Ba3FeSbO7 in Cmcm by DFT-r2SCAN -> largest local moment 3.81 μB, magnetic polarization J 0.00 T, ferromagnetic stabilization energy relative to the lowest competing magnetic order -38 meV per magnetic atom